According to r²SCAN with spin–orbit coupling, TaFe4Pd (space group F-43m) has a μ_orb of Ta (spins ∥ a) of -0.055 μB, a μ_orb of Fe (spins ∥ a) of 0.055 μB and a μ_orb of Pd (spins ∥ a) of 0.036 μB. According to r2SCAN meta-GGA, Ba2InTiO6 (space group Fm-3m) has a ⟨V_Bader⟩(Ba) of 21.8 Å^3, a ⟨V_Bader⟩(In) of 11.0 Å^3, a ⟨V_Bader⟩(Ti) of 6.8 Å^3 and a ⟨V_Bader⟩(O) of 13.1 Å^3.